Calculated properties

r²SCAN+rVV10 gives chalcopyrite CaGeN<sub>2</sub> an energy of formation of -0.87 eV per atom.
r2SCAN gives tetragonal NaMg<sub>4</sub>TlGa<sub>2</sub> [I4/mcm, tetragonal] a volume of 22.3 Å³ per atom.
r²SCAN+rVV10 gives RaBe2Cl6 [C2] a density of 3.66 g/cm³, an energy above competing phases of 7 meV/atom and a cohesive energy of 4.05 eV/atom.
PBEsol gives hexagonal Mg<sub>5</sub>Hg<sub>3</sub>Sb [P6<sub>3</sub>/mcm, hexagonal] a net moment of 0.00 μB per atom.
PBEsol gives tetragonal Hf<sub>4</sub>RuPd [P4/mmm, tetragonal] a logarithmic mean energy of the phonons that couple of 12.9 meV, a London penetration depth without defects of 56 nm, a coherence length without defects of 1065 nm and a product of λ and the phonons' mean square energy of 91 meV².
r2SCAN gives bixbyite Ga<sub>2</sub>O<sub>3</sub> an energy of formation of -2.05 eV per atom. Experiment gives Ga2O3 (monoclinic, C2/m) a formation enthalpy of -1089.1 kJ/mol, or -2.2576 eV/atom (298 K).
r²SCAN+rVV10 gives tetragonal Ba<sub>2</sub>HfSe<sub>2</sub>S<sub>2</sub> [I4/mmm, tetragonal] a volume of 28.5 Å³ per atom.
r²SCAN with the coupling to phonons predicts that tetragonal NbPd [P4/mmm, tetragonal] has a Sommerfeld coefficient γ in r2SCAN of 5.92 mJ/(mol K²).